Simulation summary

Formula  Symmetry  Theory  Remark  Formation energy [eV per atom]
SrMoWS6  C2/m, no. 12  DFT (PBEsol)  -  -0.8
Mg3SnSeTe3  R3m, no. 160  r2SCAN-L  doubtful: it includes the strain energy of another functional's geometry  -0.8
GaAs5Se6Te3  P3m1, no. 156  rev-vdW-DF2  -  -0.1
Ga4AlSb2As3  Imm2, no. 44  PET-MAD-S 1.6 (machine-learned potential)  -  -0.4
Ti3Nb2C4  C2/m  PET-MAD-S 1.6 (machine-learned potential)  -  -0.9
Ti2Cu3Ga  Cmmm, no. 65  DFT (PBEsol)  -  -0.1
Li7In  P-1, no. 2  hybrid DFT (HSE06)  -  -0.1
MgCrIn4Se8  R3m, no. 160  SCAN+rVV10  doubtful: it includes the strain energy of another functional's geometry  -0.7